Cs2NiF6 [Fm-3m] by r2SCAN meta-GGA => computed bandgap 2.36 eV
HfPtSi [F-43m, no. 216], -0.75% biaxial strain in the (111) plane by PBE0@PBE => computed bandgap 2.19 eV
NbTa [Pm-3m, no. 221], on the lattice of TaMo by PW91 => computed bandgap 0.00 eV
AgBaSb [P6_3/mmc, no. 194] by B3PW91 => computed bandgap 0.71 eV
NTaV [P4/nmm, no. 129] by RPBE => computed bandgap 0.00 eV
LaRu2 [Fd-3m, no. 227], on the lattice of LaAl2 by SCAN => computed bandgap 0.00 eV; vs experiment: unstrained LaRu2 (Laves, Fd-3m): band gap 0 eV (a metal, no gap)
calcium fluoride [Fm-3m, no. 225], +3% biaxial strain in the (001) plane by PBE0@PBE => computed bandgap 9.85 eV; vs experiment: unstrained CaF2 (Fm-3m): band gap 12.6 eV
antifluorite Na2S [Fm-3m] by r2SCAN+rVV10 => computed bandgap 3.07 eV
Ge2VZr [P4/mmm, no. 123] by r2SCAN meta-GGA => computed bandgap 0.00 eV
defect chalcopyrite zinc gallium telluride, on the lattice of CdGa2Te4 by HSE06@PBE => computed bandgap 1.70 eV; vs experiment: unstrained ZnGa2Te4 (defect chalcopyrite, I-4): band gap 1.35 eV (298 K, structure assignment uncertain)
Pd3Sc [Pm-3m, no. 221], on the lattice of YPd3 by DFT-LDA => computed bandgap 0.00 eV
zinc-blende BP [F-43m], +2% uniaxial strain along [111] by HSE06@PBE => computed bandgap 1.91 eV; vs experiment: unstrained BP (F-43m): band gap 2.1 eV
wurtzite MgTe [P63mc] by HSE06@PBE => computed bandgap 3.28 eV; vs experiment: band gap 3.49 eV (β, wurtzite, direct)
WC-type tantalum nitride, at 6 GPa by DFT (PBE) => computed bandgap 0.00 eV; vs experiment: TaN (ε, hexagonal, P-62m) at ambient pressure: band gap 0 eV (a metal, no gap)
wurtzite GaN [P63mc], on the lattice of AlN by DFT-LDA => computed bandgap 2.51 eV; vs experiment: unstrained GaN (2H, P63mc): band gap 3.39 eV (direct)
fluorite-type nickel disilicide, at 4 GPa by DFT (PBE) => computed bandgap 0.00 eV
hcp cadmium, +0.75% biaxial strain in the (10-10) plane by RPBE+D3 => computed bandgap 0.00 eV; vs experiment: unstrained Cd (P63/mmc): band gap 0 eV (a metal, no gap)
ZnAl2O4 spinel [Fd-3m] by DFT (PBEsol) => computed bandgap 3.98 eV
sodium chloride, at 4 GPa by HSE06@PBE => computed bandgap 7.02 eV; vs experiment: NaCl (Fm-3m) at ambient pressure: band gap 8.8 eV (single crystal, approximate, from Wannier-Mott exciton series limit)
AsBIn2Sb2 [I-4m2, no. 119] by HSEsol => computed bandgap 0.00 eV
α-GeTe [R3m], at 1.5 GPa by B3LYP => computed bandgap 0.99 eV; vs experiment: GeTe (R3m) at ambient pressure: optical gap 0.5 eV
LuSe4V [I4_1/amd, no. 141] by mBJ => computed bandgap 0.65 eV
TiSi2C3 [I-4m2], +3% biaxial strain in the (001) plane, other dimensions held by DFT (PBE) => computed bandgap 0.93 eV
indium nitride, -1.6% biaxial strain in the (0001) plane by rSCAN (remark: doubtful: so small a gap may close between the k-points) => computed bandgap 0.07 eV; vs experiment: unstrained InN (P63mc): band gap 0.7 eV (300 K, direct)